Compound	Space group	Method	Atomic volume [Å³/atom]
CuC$_{6}$	P6/mmm, no. 191	GFN1-xTB (tight binding)	9.4